{"formula": "Zn3CdTe4", "sg": "P3m1", "xc": "DFT (PBEsol)", "volume [Å³/atom]": 29}
{"formula": "MoHfS3Te", "sg": "P3m1", "case": "at 3 gigapascals", "xc": "r2SCAN+D3(BJ)", "calculated band gap [eV]": 0.0}
{"formula": "TaHfScO6", "sg": "P42nm", "xc": "G0W0+BSE", "binding energy of the lowest direct exciton [eV]": 0.504, "refractive index at 589 nm with excitons": 2.229}
{"formula": "NiSrBa2O4", "sg": "C2/c", "xc": "SOGGA", "volume [Å³/atom]": 17}
{"formula": "VTaHf", "sg": "Imma", "xc": "DFT (PBEsol)", "remark": "without LO-TO splitting", "highest zone-center phonon frequency [cm-1]": 271}
{"formula": "Pt2CuIn", "sg": "I4/mmm", "xc": "AM05", "density of states within about 0.2 eV of the Fermi level [states/eV per atom]": 0.278, "mean Fermi velocity [10⁵ m/s]": 9.547}
{"formula": "CsKAgSb", "sg": "P21/m", "case": "-1.2% biaxial strain in the (001) plane", "xc": "MACE-MPA-0 (machine-learned potential)", "lowest optical phonon at the zone centre (negative if imaginary) [cm⁻¹]": 37.89}
{"formula": "HgCd2MgTe4", "sg": "P-42m", "case": "at 1 gigapascals", "xc": "DFT (PBEsol)", "remark": "without LO-TO splitting", "highest zone-center phonon frequency [cm-1]": 256}
{"formula": "Ge3Si2C", "sg": "P3m1", "case": "biaxial ε∥ = +1%, (10-10) plane", "xc": "r2SCAN meta-GGA", "lattice constant c [Å]": 9.204, "density [g/cm³]": 4.293, "mean distance to the nearest neighbour [Å]": 2.166, "shortest distance from Si to its first shell of neighbours [Å]": 1.898, "longest distance from Si to its first shell of neighbours [Å]": 2.424, "strain normal to the (10-10) plane [%]": -0.553}
{"formula": "RuVGe", "sg": "P-6m2", "xc": "HSE06 hybrid DFT", "elastic Debye temperature [K]": 396.1}
{"formula": "Na2LaO6I", "sg": "R-3", "case": "-1% biaxial strain in the (11-20) plane", "xc": "DFT (PBEsol)", "energy relative to the unstrained cell [meV/atom]": 1.518, "mean in-plane stress, positive in tension [GPa]": -1.786}
{"formula": "AlAuSeS", "sg": "P2", "xc": "r2SCAN meta-GGA", "hole mass (harmonic mean over directions) [m_e]": 0.416, "highest zone-centre vibration of the computed cell [cm⁻¹]": 423.1, "energy of mixing from AuAlS2 and AuAlSe2 in the P2/c structure [meV/atom]": 9.000}